Calculated properties

HSE06 + spin-orbit coupling predicts that electrons in CaCdGe (P-62m) has a maximum PF/τ at 300 K of 37 ×10¹⁰ W/(m K² s), a maximum PF/τ at 600 K of 71 ×10¹⁰ W/(m K² s) and a maximum PF/τ at 900 K of 93 ×10¹⁰ W/(m K² s).